Simulation summary

ωB97M-V/SMD//B3LYP-D4 gives the aqueous cleavage of the Si-N bond of Si(CH3)(NH2)2-NHSiH3 (a cluster model of SiCN) by H3PO4 with H3O⁺ (3 further explicit waters, etchant at 1 mol/L, its parts already together, associative path) (remark: this method missed its lab check) an electronic energy of the reactant complex relative to the isolated reactants of -124.0 kJ/mol, an electronic energy change from the separated reactants to the first transition state (forming the Si-O bond) of -117.8 kJ/mol, an electronic energy of intermediate 1 (adduct) referenced to the infinitely separated reactants of -183.4 kJ/mol, a relative electronic energy of TS2 (H transfer, separated reactants as zero) of -136.0 kJ/mol, an INT2 (adduct) electronic energy relative to infinitely separated reactants of -166.0 kJ/mol and an electronic energy change from the separated reactants to transition state 3 (Si-N bond dissociation) of -132.4 kJ/mol. ωB97M-V/SMD//B3LYP-D4 predicts that the splitting of the Ge-Ge bond by HF under aqueous conditions in the Ge(OH)F2-GeH3 cluster representing germanium (3 additional explicit H₂O, etchant at 1 mol L⁻¹, associative reaction path) (remark: this method missed its lab check) has an electronic energy of the reactant complex relative to the isolated reactants of -30.3 kJ/mol, an Eel(TS1) − Eel(separated reactants) for Ge–F bond formation with H transfer of -25.7 kJ/mol, a ΔE_elec of the intermediate (adduct) vs. separated reactants of -43.0 kJ/mol, an electronic energy of the second transition state relative to the separated reactants, Ge-Ge breaks and H transfer of 145.1 kJ/mol and a ΔEel(separated reactants → product complex) of -33.7 kJ/mol. ωB97M-V/SMD//B3LYP-D4 predicts that the aqueous cleavage of the Si-C bond of SiH-CH2 at a corner of the cage Si4(CH2)6, whose other corners bear H (a cluster model of SiC) by HF (1 M etchant, +3 explicit H2O, direct reaction, no adduct formed) (remark: this method missed its lab check) has an electronic energy of the reactant complex relative to the isolated reactants of -21.3 kJ/mol, an electronic energy of the first transition state relative to the separated reactants (2 H transfers) of 141.8 kJ/mol, an electronic energy of the intact-bond intermediate relative to the reactant asymptote of 138.1 kJ/mol, an electronic energy of the second transition state relative to the separated reactants (Si-F forms and Si-C breaks) of 146.4 kJ/mol and a ΔEel(separated reactants → product complex) of -105.2 kJ/mol. ωB97M-V/SMD//B3LYP-D4 gives the aqueous cleavage of the Si-F bond of Si(OH)3-F by acid hydrolysis with H3O⁺ (1 further explicit water, etchant at 1 mol/L, associative path) (remark: this method missed its lab check; with so few waters the separated reactants lie too high, so the etchant seems too reactive) an electronic energy of the reactant complex relative to the isolated reactants of -30.6 kJ/mol, an electronic energy change from the separated reactants to the first transition state (forming the Si-O bond) of 5.8 kJ/mol, a ΔE_elec of the intermediate (adduct) vs. separated reactants of -4.8 kJ/mol, a ΔE(TS2, Si–F cleavage + H transfer) vs. separated reactants of 57.9 kJ/mol and a ΔEel(separated reactants → product complex) of 15.5 kJ/mol.